a 6-atom Ru cluster on bare rutile TiO2(110), unreacted with the surface by rev-vdW-DF2 (remark: the same calculation in r2SCAN+rVV10 missed its lab check; depends on the slab's thickness; the flat form isn't level) => energy of the heaped or upright form less the flat-lying form -2.61 eV